Computed values

| compound | case | theory | relaxation volume Ω_rel of an interstitial palladium atom [Å^3] | Δμ_tot of the cell upon incorporation of a single Pd atom [μB] |
|---|---|---|---|---|
| monoclinic Ga₂Se₃ | Pdᵢ defect | r2SCAN | 15.6 | 0.00 |